Simulation summary

With r2SCAN + SOC, we obtain for conduction electrons in α-LaS2 (P21/c, No. 14) (remark: The undoped crystal's own electrons and holes change the coefficient by 10 μV/K or more up to 10¹⁸ per cm³ at 900 K, and the second set's often at heavier doping and lower temperature too. Those values hang on the gap, and on giving electrons and holes the same relaxation time. r2SCAN usually makes a gap too narrow. HSE06 gives these bands a gap of 1.33 eV) a S at carrier concentration 1e+18 cm⁻³ and T = 300 K of -391 μV K⁻¹, a S at carrier concentration 1e+19 cm⁻³ and T = 300 K of -201 μV K⁻¹ and a S at carrier concentration 1e+20 cm⁻³ and T = 300 K of -62 μV K⁻¹.

With r²SCAN, we obtain for Mn2Co21B6 (Fm-3m, No. 225) (temperature: 600 K) a 50% quantile of the κL-weighted phonon frequency distribution for a 100 nm grain size of 72 cm^-1 and a 90% quantile of the κL-weighted phonon frequency distribution for a 100 nm grain size of 188 cm^-1.